Simulation summary

When Se substituting for N (3-fold site) in V2SiN2S2 (P-6m2) (under -2.4% of biaxial strain in the (0001) plane (on the ordered crystal's own axes), 1 in 8) is calculated with PBEsol (remark: doubtful: it includes the strain energy of another functional's geometry), the ΔE_sub is 8.03 eV. When Al2InPAs2 (#8) is calculated with PBE, the a is 7.109 Å, the b is 12.26 Å and the c lattice constant is 4.106 Å. We ran r2SCAN on the (0001) face of quartz (silica) (#152) (film thickness 7.3 Å) (remark: doubtful: it includes the strain energy of another functional's geometry) and found that its surface energy per unit area is 2.58 J m-2. In the lab, SiO2 (quartz, P3121) shows a mean surface energy of 0.78 J/m² (powder). When the Be2Cd2S3Te (11-20) surface (#156) (film thickness 3.9 Å) is calculated with PBEsol, the E_vac − E_VBM is 5.93 eV.